formula  system  method  remark  calculated mean energy of the lowest spin-majority Mn d level within the gap, measured from the valence-band maximum [eV]  calculated bottom of the lowest majority-spin Mn d level in the gap (above the valence band edge) [eV]  calculated top of the lowest majority-spin Mn d level in the gap above the valence band edge [eV]  filling of the lowest majority-spin Mn d level in the forbidden gap [%]  share on Mn of the lowest majority-spin Mn d level in the gap [%]
β-Ga2O3 (C2/m) with Mn on 8.33% of the Ga sites (3.2×10²¹ cm⁻³)  periodic array of neutral dopants, site beside 6 O, at the undoped r2SCAN lattice, site symmetry m, no spin-orbit coupling  LAK on r²SCAN geometries  not checked against measurements; another form is close in energy, and other methods may prefer it  1.71  1.54  1.89  100  59